Calculated properties

Within PET-OMat-S+D3(BJ) (machine-learned potential), KHBr₂ [P6₃/mmc] is found to have a V/N of 35.9 A^3/atom. Within r2SCAN+SOC, Pt₂Te [P6₃/mmc] (+4.5% [11̄00] uniaxial strain) is found to have an electronic density of states near the Fermi level (within about 0.2 eV) of 0.507 states/eV per atom. CaCdZn₂Te₄ [R3m] was studied in r2SCAN meta-GGA (remark: doubtful), where its direction-averaged optical dielectric constant equals 6.744 and its static refractive index n(0) averaged over directions equals 2.597. MnAlPb [I4mm] was studied in HISS (remark: doubtful: it relaxed to a cell whose proportions differ from the given one's by over 8%), where its min. optical phonon freq. at Γ (imag. as negative) equals 42.94 cm-1.